formula  space group  case  theory  remark  result
Pd5Zn  No. 189  (10-10) surface plane, film 4.1 angstroms in thickness  r2SCAN  -  theoretical band gap 0.00 eV
LaGe3  No. 166  -  SevenNet-l3i5 (machine-learned potential)  -  K_0 58 GPa
ordered CrS1.5Se0.5  No. 156  point defect V_Se^0, calculated in a cell of 24 atoms  rev-vdW-DF2+U  doubtful: the moment doesn't fit the electron count, so bands are partly filled on this k-mesh  net spin magnetization integrated over the cell 18.29 μ_B; largest local magnetic moment (spin contribution) 3.001 μ_B
Sc3Zn4Al2  No. 12  (001) surface plane, film 7.3 angstroms in thickness  PBEsol  -  density of states N(E) averaged over approximately E_F ± 0.2 eV 0.673 states/eV per atom
VSn2S2Se4  No. 8  2D form, number of layers: 1  LDA  -  density of states N(E) averaged over approximately E_F ± 0.2 eV 0.430 states/eV per atom; spin polarization near the Fermi level 48.35 %; largest local magnetic moment (spin contribution) 0.615 μ_B
K2Ag2TiS4  No. 1  -  r2SCAN+rVV10  -  absorption edge at α = 10 μm⁻¹ 2.231 eV; reflectance at 589 nm 22.49 %; index of refraction at 589 nm 2.751; k (589 nm) 0.358; index of refraction at 193 nm 1.860; k (193 nm) 1.161
AuCuSi  No. 216  point defect Pt_Cu, site fraction 1/8  r2SCAN+rVV10  -  density of states N(E) averaged over approximately E_F ± 0.4 eV 0.355 states/eV per atom
TaTi4C5  No. 87  (001) surface plane, film 6.5 angstroms in thickness  PBEsol  -  density of states N(E) averaged over approximately E_F ± 0.2 eV 0.204 states/eV per atom
Ca2SCl2  No. 166  -  vdW-DF-C09  -  theoretical band gap 3.64 eV
Tl3WO3F3  No. 146  -  PBEsol  -  E_form -1.90 eV/atom
ordered HfTa0.5Nb1.5WSi2  No. 6  -  PET-OMAD-S (machine-learned potential)  -  K_0 176 GPa
Au8Zn2Sn  No. 12  (100) surface plane, film 14.1 angstroms in thickness  PET-OMAD-S (machine-learned potential)  -  E_surf 1.12 J/m²
Co2Pd3Ni4  C2/m  (110) surface, 10.2 Å film  r2SCAN  -  mean nearest-neighbor separation 2.445 Å; z_max − z_min of the slab's atomic positions 9.806 Å; shortest interatomic contact 2.346 Å
PuSb2  No. 64  (110) surface plane, film 8.6 angstroms in thickness  r2SCAN  -  density of states N(E) averaged over approximately E_F ± 0.4 eV 0.951 states/eV per atom; spin polarization near the Fermi level 72.65 %; largest local magnetic moment (spin contribution) 5.262 μ_B
T2-Ta5B2Si  -  point defect V_Ta^0 (4-fold site), calculated in a cell of 32 atoms  r2SCAN-L  -  density of states N(E) averaged over approximately E_F ± 0.4 eV 0.302 states/eV per atom
Pt3Cu  No. 166  (10-10) surface plane, film 3.9 angstroms in thickness  r2SCAN  -  E_vac − E_F 5.54 eV
Lu2Cr2CSi2  No. 69  -  r2SCAN  -  mean atomic volume 15.2 Å^3/atom
BaMgAg2In  No. 119  (100) surface plane, film 9.0 angstroms in thickness  PBEsol  -  E_surf 0.74 J/m²
Tl2HgSnTe4  No. 121  -  optB88-vdW  -  theoretical smallest valence-to-conduction band gap at the same k-point 0.554 eV
CaMg4Ag2  No. 136  (001) surface plane, film 6.8 angstroms in thickness  PBEsol  -  E_surf 0.88 J/m²
InTiF5  No. 44  -  PET-MAD-S 1.6 (machine-learned potential)  -  E_form -3.16 eV/atom
ordered AlP0.4As0.2Sb0.4  No. 160  (11-20) surface plane, film 8.2 angstroms in thickness  MACE-MPA-0 (machine-learned potential)  -  E_surf 0.51 J/m²
SnGeTe3  Ima2  -  r2SCAN  doubtful: it includes the strain energy of another functional's geometry  E_form -0.06 eV/atom
LaO3  No. 63  (001) surface plane, film 10.4 angstroms in thickness  HSE06  doubtful: the cell's symmetry or starting geometry may have kept it from a lower structure  density of states N(E) averaged over approximately E_F ± 0.2 eV 0.403 states/eV per atom